Computed values

## (2×2)-O_fcc/Ir(111) at θ_O = 0.25, surface Ir atom (bonded to 9 Ir, and to N of the adsorbate; 1.2 Å below the adsorbate-free surface's top heavy atom) beside intact adsorbed NH3, adsorbed at a surface density of 0.98 × 10¹⁴ per cm²
r²SCAN+rVV10 results
shortest bond length Ir-Ir: 2.72 Å
longest bond length Ir-Ir: 2.73 Å
bond length Ir-N (to the adsorbate): 2.13 Å